Calculated properties

B2 MnRh | SOGGA | density of states within about 0.4 eV of the Fermi level: 0.774 states/eV per atom | spin polarisation near the Fermi level: 72.92 % | largest spin moment on one atom: 3.387 μB [experiment: MnRh (tetragonal CuAu (L1_0) type, P4/mmm): ordered moment = 2.3 μB (for Mn, 77 K, neutron diffraction)]